Calculated properties

ωB97M-V/SMD//B3LYP-D4 run on reaction of the F⁻ anion with Sn(OH)₃–OSn(OH)₃ (model compound for SnO₂) that cleaves the Sn–O linkage in water, 6 extra explicit H2O, [etchant] = 1 M, incoming ligand coordinates to the metal first (remark: this method missed its lab check; includes the metal's uptake of water; the metal may hold too few waters; forms with a further bridge, which can be much lower, were left out) finished: ΔG‡(TS1) vs. separated reactants (Sn–F formation, 25 °C) = -83.5 kJ/mol, Gibbs energy with respect to the infinitely separated reactants of the intermediate with the bond intact and a new group other than water coordinated to the metal at 25 °C = -143.1 kJ/mol, relative Gibbs energy of the post-reaction complex (25 °C, separated reactants as zero) = -130.6 kJ/mol
PBEsol on HSE06 geometries run on wurtzite AlN [P63mc], C on N's site next to Hf on Al's site, charge +1, spin 1/2, about C3v symmetry, nucleus: Al with 4 N at 1.89 Å, 4.26 Å from the atom with the most spin, mean of 6 alike (remark: the isotropic part lacks core polarization) finished: a_iso(²⁷Al) = 0.00 MHz, ²⁷Al anisotropic hyperfine constant b (A∥ = a + 2b) = 0.71 MHz
RPBE//rev-vdW-DF2 run on Rh(CH₂CHCH₂)(CO)₂ adsorbed on Si-terminated RhSi(011) (MnP type, axes b < a < c) carrying 7.6 preadsorbed Cl per nm², lateral cell area: 1.58 nm² (remark: a rough estimate, and no saddle) finished: barrier to passage of the molecule through the surface layer, measured from the gas phase = 2.24 eV
LAK ΔSCF on r2SCAN geometries run on amorphous In-Ga-Zn oxide (In:Ga:Zn = 3:1:2), In atom (neighbours O at 2.08, 2.16, 2.20 and 2.29 Å; H at 1.79 Å; nearest metal In at 3.01 Å; 1.79 Å from the defect) at an O vacancy holding two H (charge 0; as two H on metals; the missing O was bonded to 4 In; nearest metals In at 2.1 Å, In at 2.2 Å, In at 2.5 Å, In at 2.5 Å and Ga at 3.6 Å) (remark: not checked against measurements; a learned potential made the glass) finished: ΔE_B(In 3d) with respect to the pristine-film In average = 0.21 eV
RPBE on r2SCAN geometries run on indium phosphide [F4̄3m], struck In lattice atom, PKA coordinated by 4 P, 144-atom supercell, 0 K, recoil direction [-1 -0.72 0.65], 11° from the direction to a bonded neighbor, impact parameter 0.5 Å with the P atom 2.5 Å ahead, single trajectory, PKA energy 17.2 eV (remark: not checked against measurements) finished: maximum potential energy along the trajectory relative to the perfect crystal = 12.71 eV
DFT-r2SCAN run on amorphous indium gallium zinc oxide with an atomic ratio of In:Ga:Zn = 1:2:1, O atom (bonded to 2 In, 1 Ga and 1 Zn; 2.27 Å from the defect) at an O vacancy with one H 2.3 Å away (charge -1; as H on metal; the missing O was bonded to 1 In, 2 Ga and 1 Zn; the metals nearest to the vacant site are Ga at 1.6 Å, In at 1.7 Å, Ga at 2.5 Å, Zn at 2.6 Å and In at 3.7 Å) (remark: such values missed their lab check; a learned potential made the glass; metals trap two of the electrons, and in HSE06 such forms are almost never as stable as charge +1) finished: ¹⁷O QCC (C_Q) = -3.60 MHz, quadrupole asymmetry parameter η = 0.69
r2SCAN + T-matrix and Boltzmann transport run on cubic boron arsenide, substitutional S impurity at the As site, charge state q = 0, spin S = 1/2, defect density 1×10²⁰ cm⁻³ (remark: this method missed its lab check; leaves out scattering by the defect's spin or reorientation) finished: mean defect scattering rate of 1.5 THz phonons = 0.35 ns⁻¹, mean defect scattering rate of 2 THz phonons = 1.1 ns⁻¹, mean defect scattering rate of 3 THz phonons = 7.0 ns⁻¹, mean defect scattering rate of 4 THz phonons = 27 ns⁻¹, mean defect scattering rate of 6 THz phonons = 41 ns⁻¹, mean defect scattering rate of 8 THz phonons = 51 ns⁻¹
binary-encounter-Bethe (BEB) theory on G0W0 levels//ωB97X-D3(BJ) run on gaseous Si(CH2tBu)(OMe)3, name: trimethoxy(neopentyl)silane (remark: not checked against measurements) finished: total ionisation cross section σ_ion for 100 eV electrons = 31.2 Å², total ionisation cross section σ_ion for 200 eV electrons = 25.1 Å², total ionisation cross section σ_ion for 500 eV electrons = 14.8 Å², total ionisation cross section σ_ion for 1000 eV electrons = 9.01 Å²
PBEsol ΔSCF on r2SCAN+rVV10 geometries run on bare (0001)-oriented cobalt surface, surface Co atom (bonded to 9 Co, and to C of the adsorbate; 0.1 Å above the adsorbate-free surface's top heavy atom; one of 3 alike) beside intact adsorbed CO, coverage 1.19 × 10¹⁴ cm⁻² (remark: its calibration, in a metal, may not carry over; about the mean of a spin-split line) finished: Co 2p3/2 core-level binding energy (CLBE, Fermi-level reference, aligned to one measured peak) = 778.21 eV
DFT-HSE06 run on a regular As-As bond with added 2 H near the interface of Al2O3 on As-terminated In0.5Ga0.5As(001), 1.2 Å into the In0.5Ga0.5As from interface 2, the lower As-terminated (001) face of In0.5Ga0.5As against Al2O3 (remark: one site in one model; shallow levels aren't counted) finished: stable charge state for E_F from E_V to E_C in In₀.₅Ga₀.₅As = 0.00 e
r2SCAN molecular dynamics run on hydroxylated MgO(111), with 13.1 bridging OH per nm², recoil ejection of OH from the surface, one run with OH recoiling as a unit at an initial 6.9 eV along the outward normal, bound to the surface by 3 O–Mg bonds, its O starting 0.96 Å below the uppermost atom, 0.91 nm² supercell at 0 K (remark: the fragment may still share charge with the slab where its flight was stopped) finished: PE gain (t = 54.31 fs) = 4.41 eV
rev-vdW-DF2 run on solid Hg2(S2CNEt2)4, molecular crystal in the P21/c structure, primitive cell of 2 formula units finished: mean bond length ⟨d(Hg–S)⟩ = 2.616 angstrom, minimum intermolecular S–H distance = 2.74 angstrom, minimum intermolecular C–H distance = 2.70 angstrom, minimum intermolecular S–C distance = 3.54 angstrom, minimum intermolecular Hg–C distance = 3.85 angstrom
rev-vdW-DF2 run on a-HfO₂ (6.7 OH/nm²), band of the O-H stretch of OH bonded to two Hf (one mode per cell) at the reacting site before the step O-H* + SiMe3(NMe2) → O-SiMe3* + HNMe2, A_cell = 1.2 nm² (remark: one small patch, and a learned potential made the glass) finished: avg. bond length (stretching bonds) = 0.969 angstrom
DFT-HSE06 run on A-type lanthanum oxide, substitutional Ge impurity at the La site adjacent to a substitutional Si impurity at the La site, charge +1, spin 1/2, about C1 symmetry, nucleus: La with 7 O at 2.33 to 2.76 Å, 3.44 Å from the atom with the most spin, mean of 2 alike (remark: this charge is never the stable one; the isotropic part lacks core polarization) finished: A_iso(¹³⁹La) = 16.9 MHz, anisotropic HF constant b of ¹³⁹La (defined by A∥ = a + 2b) = 1.98 MHz
harmonic transition-state theory on rev-vdW-DF2 run on MoO₂F₂(ads) → MoO₂F(ads) + F(ads) on Mo(110) at a B precoverage of 23.2 nm⁻², lateral cell area: 1.12 nm² (remark: this method missed its lab check on clean surfaces' barriers; the barrier may be far too high, as the path may not begin at the reactant's lowest pose; the barrier may be far too high, as the top wasn't joined to the reactant; no saddle, as the path falls straight to the products; may be too fast, as any rise to the separated fragments isn't counted) finished: log10 of the probability of reaction per surface impingement from the gas at 300 °C = 0.0
PBE0-D3(BJ)/SMD//B3LYP-D4 run on HF-promoted Si–N hydrolysis of the silicon nitride model cluster Si(NHSiH₃)₃-NH₂ in water, 3 extra explicit H2O, [etchant] = 1 M, associative alternative to the lowest pathway found (remark: this method missed its lab check; ωB97M-V's Si-N barriers are far below those from measured etch rates) finished: effective activation Gibbs energy at 25 °C (maximum rise above the lowest preceding minimum, reactants included) = 54.0 kJ/mol
rev-vdW-DF2 run on Ru(C2H5)Cp(CO)2 adsorbed on Ru(10-15) precovered with 4.1 C2H5 per nm², 1.69 nm² cell finished: shortest bond from adsorbate Ru to surface Ru = 2.67 angstrom, minimum adsorbate–surface C–Ru distance = 1.94 angstrom, minimum adsorbate–surface H–Ru distance = 1.80 angstrom, minimum adsorbate–surface O–Ru distance = 2.25 angstrom, max. Ru-C bond length (adsorbate) = 2.29 angstrom, d_C–H of the adsorbed species = 1.22 angstrom
r2SCAN on HSE06 geometries run on zircon (ZrSiO₄), substitutional F impurity at the O site adjacent to a substitutional La impurity at the Zr site, charge -1, spin 1/2, about Cs symmetry, nucleus: O with 1 Si at 1.60 Å and 2 Zr at 2.14 to 2.21 Å, 2.14 Å from the atom with the most spin (remark: this charge is never the stable one) finished: atomic spin population (Voronoi partitioning) = 0.038 electrons
DFT-HSE06 run on 4H-SiC [P63mc], Ru on Si's site, 4H polytype, hexagonal (h) Si site, charge +1, 1 unpaired electron (remark: rough, as its electronic state depends on the k-points) finished: Ru–C interatomic distance (3 closest C neighbours) = 1.95 angstrom, Ru–C distance (4th nearest C atom) = 1.97 angstrom
DFT-HSE06 run on N on O's site near the interface of amorphous HfO2 on amorphous InGaZn4O7, 0.7 Å into the amorphous HfO2 from interface 2, at a site bonded to 3 Hf (remark: one site in one model) finished: net spin moment, q = -1 = 0.00 Bohr magnetons, distance from the N atom to its nearest bonded neighbor, Zn, in the -1 charge state = 2.069 angstrom, intrinsic atomic orbital (IAO) partial charge of N in charge state -1 = -1.07 e
PBE0-D3(BJ)//ωB97X-D3(BJ) run on gas-phase dissociative ionization e⁻ + V(vinyl)4 → V(vinyl)3 + C2H3⁺ + 2 e⁻ (remark: not checked against measurements) finished: E_th (thermochemical, 0 K) = 10.86 eV
PBEsol ΔSCF on r2SCAN+rVV10 geometries run on bare (0001)-oriented β-Si₃N₄ surface, C atom (bonded to O and Mo; C-O 1.15 Å, C-Mo 1.98 Å; one of 3 alike) of intact adsorbed Mo(CO)6, coverage 0.67 × 10¹⁴ cm⁻² (remark: not checked against measurements; the surface is metastable, as it has a lower form; at best metastable, as a reacted form is lower) finished: core-level C 1s binding-energy shift relative to C bonded to O and Mo in gaseous hexacarbonylmolybdenum = -0.99 eV
HSE06 on r2SCAN geometries run on amorphous InGaZnO4 of low density (5.24 g/cm³), Zn atom (neighbours O at 1.97, 1.99 and 1.99 Å; nearest metal Ga at 2.89 Å; 1.75 Å from the defect) at an O vacancy with one H 2.5 Å away (charge 0; as H on metal; the missing O was bonded to 1 Ga and 2 Zn; the metals nearest to the vacant site are Ga at 1.7 Å, Zn at 1.8 Å, Zn at 2.2 Å, Ga at 3.5 Å and Zn at 3.6 Å) (remark: a learned potential made the glass; this form is never the stable one in HSE06) finished: integrated s spin density within the atom's PAW sphere = 0.064 electrons, n_p↑ − n_p↓ within the atomic PAW sphere = 0.053 electrons, d contribution to the atomic spin moment inside the PAW sphere = 0.003 electrons
DFT-PBEsol run on individual Mn atom on the (100) surface of Pd (remark: the same calculation in r2SCAN+rVV10 missed its lab check on metal adatoms) finished: adatom adsorption energy, E_ads = E(slab+atom) − E(slab) − E(atom) = -4.552 eV
r2SCAN-D4//ωB97X-D3(BJ) run on exchange reaction SiHF₃(g) + AlH₃(g) → SiH₂F₂(g) + AlH₂F(g) (remark: not checked against measurements) finished: ΔH‡(298 K) relative to separated reactants on the singlet surface = -11.7 kJ/mol
G0W0@ωB97X-D3(BJ)//ωB97X-D3(BJ) run on gaseous Ta(SiMe3)Cl4, name: tetrachloro(trimethylsilyl)tantalum (remark: not checked against measurements) finished: negative of the energy of occupied level 19 relative to vacuum, counted from the highest, degenerate levels grouped = 23.1 eV, negative of the energy of occupied level 20 relative to vacuum, counted from the highest, degenerate levels grouped = 24.6 eV, negative of the energy of occupied level 21 relative to vacuum, counted from the highest, degenerate levels grouped = 25.3 eV
optB88-vdW//rev-vdW-DF2 run on reaction Zr(cyclo[C(CH3)CHCCHCH])(CH3O)(MeCp)(CH3)* → Zr(CH3O)(MeCp)(CH3)* + cyclo[C(CH3)CHCCHCH]* on Al-terminated D023-ZrAl3(110) (remark: this method puts whole depositions too far uphill) finished: ΔE_rxn (species adsorbed separately) = 0.10 eV
DFT-r2SCAN run on monoclinic zirconia, substitutional Ge impurity at the Zr site adjacent to a substitutional Si impurity at the Zr site, charge +1, C1 symmetry, local vibrational mode: the 2nd highest of 3, mainly a stretch of O-Si (remark: its lab check passed, but had no case like this) finished: Δω_harm (²⁸Si→³⁰Si at defect Si) = -5.8 cm⁻¹, ¹⁶O → ¹⁸O isotope shift of the harmonic frequency for an O atom 1.64 Å from the defect Si atom = -32.7 cm⁻¹
r2SCAN+rVV10 on r2SCAN geometries run on hydrogen-terminated silicon (111) surface with one H on each topmost atom, one impact of a neutral 50 eV Ar atom, normal incidence, aimed 0.1 Å from the highest Si atom, on a line passing 0.10 Å from an H 1.5 Å above the top and 0.10 Å from an Si at the top, slab at 0 K (remark: not checked against measurements; the slab is thin for this impact; one trajectory, not a mean) finished: net energy change of the relaxed slab plus any departed species at rest, relative to the pristine slab and the free projectile = 9.93 eV
RPBE//rev-vdW-DF2 run on surface reaction CHN(CH)CHCHN_ads → CHN(C)CHCHN_ads + H_ads on CoSi₂(110), Co/Si termination (remark: not checked against measurements; the surface itself rearranges) finished: ΔE_rxn (species adsorbed separately) = 0.55 eV
optB88-vdW//rev-vdW-DF2 run on CoCl₂ adsorbed on the mixed aluminum/cobalt-terminated (110) face of CoAl already covered with 3.3 CH₃CH(CH₂)CH₃ species per square nanometer, lateral cell area: 0.91 nm² (remark: the same calculation in rev-vdW-DF2 missed its lab check on clean surfaces) finished: E_ads (negative if bound) = -3.02 eV
LAK on r2SCAN geometries run on amorphous In-Ga-Zn oxide (In:Ga:Zn = 2:1:3), H atom (neighbours In at 1.90 Å (which has 5 O), In at 1.93 Å (5 O); nearest O at 2.66 and 2.70 Å) at an O vacancy holding two H (charge 0; as two H on metals; the missing O was bonded to 2 In and 2 Zn; nearest metals In at 2.2 Å, In at 2.2 Å, Zn at 2.4 Å, Zn at 3.1 Å and Zn at 3.1 Å) (remark: such values missed their lab check, which had only other elements; a learned potential made the glass) finished: NQCC C_Q for ²H = 0.039 MHz, quadrupole asymmetry parameter η = 0.74